Simulation summary

At the r2SCAN meta-GGA level, (Ga, La) co-doped layered hexagonal AlN with 12.5% Ga and 12.5% La on the cation sites, layers held flat (fully relaxed, single Al₃₆Ga₆La₆N₄₈ SQS) (remark: not checked against measurements) shows a lattice constant a of 3.400 Å and a lattice constant c of 4.533 Å. At the DFT-LDA level, wurtzite ZnS containing 4.17 at.% calcium relative to total cations (fully relaxed, single Zn₄₆Ca₂S₄₈ SQS) (remark: not checked against measurements) shows a lattice constant a of 3.766 Å and a lattice constant c of 6.170 Å. At the r2SCAN+rVV10 level, Be and Ge co-doped wurtzite GaN (16.7% and 16.7% of cation sites, respectively) (fully relaxed, single Ga₃₂Be₈Ge₈N₄₈ SQS) (remark: not checked against measurements) shows a lattice constant a of 3.113 Å and a lattice constant c of 5.069 Å. According to r2SCAN+rVV10, (Zn, Sn) co-doped layered hexagonal GaN with 4.17% Zn and 4.17% Sn on the cation sites, layers held flat (fully relaxed, single Ga₄₄Zn₂Sn₂N₄₈ SQS) (remark: not checked against measurements) has a lattice constant a of 3.317 Å and a lattice constant c of 4.731 Å.